Computed values

Within r²SCAN+rVV10, Sn(NMe2)4 adsorbed on bare bixbyite Y2O3(111) (coverage 0.52 per nm², intact) is found to have a shortest N(adsorbate)-Y(surface) bond length of 2.45 Å, a shortest Sn(adsorbate)-O(surface) bond length of 2.10 Å, a maximum change in Sn–N bond length upon adsorption of 0.201 Å, a maximum change in C–N bond length upon adsorption of -0.021 Å and a maximum change in C–H bond length upon adsorption of 0.017 Å.